Computed values

| Crystal | Symmetry | Functional | Total (electronic + ionic) dielectric constant |
|---|---|---|---|
| BaCdOSe | P63mc | DFT-PBEsol | 11.9 |